Calculated properties

Ta2O3 in C2/c by LDA → N(E) within ~0.2 eV of E_F 0.227 states/eV per atom
YAu4CuGa2 in P4/mmm by PBEsol → computed electronic band gap 0.0 eV
EuVNiAs2 in No. 119 by PBEsol+SOC → magnetic moment 1.6 μ_B/atom
Ti4AuAg in P4/mmm by MACE-MPA-0 (machine-learned potential) → E_form -0.2 eV/atom
SrMg4 in No. 87 by PBEsol → bulk modulus 27 GPa
SrMgZn2Ge2 in No. 164, biaxial ε_∥ = -1.6%, (0001) plane by HSE06 (remark: without LO-TO splitting) → top zone-centre optical mode 242 cm^-1
PdAuIn2 in P4/mmm, at 5 GPa by PBEsol → lowest zone-center optical phonon frequency (negative if imaginary) 68.50 cm^-1
GdPt5Al2 in No. 139 by HSE06 → computed electronic band gap 0.0 eV